Calculated properties

r2SCAN+rVV10 gives initially bare tetragonal SrTiO3(001), SrO-ended, after replacing 14.9 O per nm² by S (1.21 nm² cell) (remark: a rebuilt layer, which a real surface needn't reach; from a provisional projection; the slab may be too thin) a pre-modification mean ICOHP of the back bonds to O that survive, at surface Sr that becomes bonded to 1 added S of -0.55 eV and an average Sr-O back-bond ICOHP after surface modification (unbroken bonds, surface Sr with 1 added S) of -0.60 eV.